DFT results

According to r2SCAN meta-GGA, germanium at the coincidence interface of copper (111) with silicon-terminated 3C-SiC(111) (most energetically favourable site, 1 impurity atom per 0.72 nm², cell matching 13:9, misorientation 13.9°, strain on SiC -1.4%/-1.4%) (remark: an idealized interface, with no sites tried inside the SiC) has a shortest Ge–Si interatomic distance involving the solute of 2.41 Å, a shortest Ge–Cu interatomic distance involving the solute of 2.51 Å, a Ge solute charge from Bader analysis of -0.31 e, a Hirshfeld magnetic moment of the Ge solute of 0.00 Bohr magnetons and a Voronoi volume of the Ge solute of 12.6 Å³.